First-principles data

crystal & symmetry & case & functional & result \\
\hline
Be₃ZnSTe₃ & R3m, #160 & - & hybrid DFT (HSE06) & bulk elastic modulus 63 GPa \\
GaAl₃B₂N₆ & P3m1, #156 & - & PET-OMat-S (machine-learned potential) & Hill shear modulus 101.5 GPa; polycrystalline Young's modulus (Hill) 263.4 GPa; elastic stiffness constant C11 333.6 GPa; elastic stiffness constant C12 181.1 GPa; elastic stiffness constant C13 99.22 GPa; elastic stiffness constant C33 534.6 GPa \\
C₁₂H₉NOS₂ & P2₁/c, #14 & - & DFT-LDA & hole effective mass mh* harmonically averaged over directions 1.599 m0 \\
Pb₄Cd₂Se₅Te & P3̄m1, #164 & - & DFT (r2SCAN) & E_f -0.63 eV/atom \\
SrAg₂GeS₂Se₂ & P1, #1 & - & B3LYP & calculated smallest direct gap 1.506 eV \\
CuHg₂AlSe₄ & I4̄2m, #121 & - & B3PW91 & calculated smallest direct gap 1.110 eV \\
MgZnS₂ & R3m, #160 & - & DFT (PBEsol) & E_f -1.11 eV/atom \\
C54 TiGe₂ & Fddd, #70 & +0.5% (010) biaxial strain & DFT (PBEsol) & density of states N(E) averaged over approximately EF ± 0.2 eV 0.365 states/eV per atom; E_strained − E_unstrained 0.875 meV atom⁻¹; mean in-plane normal stress in the tension-positive convention 1.796 GPa \\